Computed values

HSE06 + Boltzmann transport with a constant mean free path predicts that Nb7B4C4 (Immm) (structure optimized with r2SCAN, axes chosen so that c > b > a) (remark: the same calculation in r2SCAN missed its lab check; so anisotropic that a polycrystal's value can lie far from the mean) has a 1/(e·abs(mean R_H)) at 295 K of 1.16 ×10²² cm⁻³ and a Hall mobility at 295 K normalized to a 1 nm mean free path of 2.67 cm2/V·s.